| compound | space group | system | theory | remark | result |
|---|---|---|---|---|---|
| Ta2AlC MAX phase | P63/mmc, no. 194 | at 10 GPa | DFT-r2SCAN | - | volume 13.6 Å³ per atom |
| CuBiSb | I4mm, no. 107 | in the CuInSb lattice | TASK | doubtful | mean Fermi velocity 9.853 10⁵ m/s |